Simulation summary

Task: estimate the rev-vdW-DF2//r2SCAN+rVV10 result for the reaction Al(CH3)2* + F* + CH4(g) → Al(CH3)3* + HF(g) at a top Al atom (originally bonded to 6 F) on six-coordinate site of α-AlF3(01-12) (1.92 nm² cell) (remark: not checked against measurements).
Answer: ΔE_uptake of the ligand 2.62 eV

Task: estimate the rev-vdW-DF2//r2SCAN+rVV10 result for the reaction Zr(acac)3* + F* + Sn(acac)2(g) → Zr(acac)4* + SnF(acac)(g) at a top Zr atom (originally bonded to 6 F; already out on the surface, 6.4 Å from its lattice site) on fluorinated monoclinic ZrO2(-111) surface at a F coverage of 18.0 nm⁻² (in a rebuilt form of the surface, 1.33 nm² cell) (remark: not checked against measurements; a state may be metastable; crowded by its periodic images; the surface has many rebuilt forms, and lower ones may exist; the surface is metastable, as it has a lower form).
Answer: ΔE_uptake of the ligand 0.49 eV